First-principles data

Q: What does hybrid DFT (HSE06) give for Ba2AgAuSb2 (Pc) (+1% uniaxial strain along [100], other dimensions held)?
A: The calculated smallest direct gap is 0.446 eV.

Q: What does DFT (r2SCAN) give for C4CaS4 (I41/amd, tetragonal)?
A: The lowest optical phonon at the zone centre (negative if imaginary) is -45.79 cm⁻¹, the mean electronic relative permittivity is 5.031 and the long-wavelength refractive index (mean over directions) is 2.243.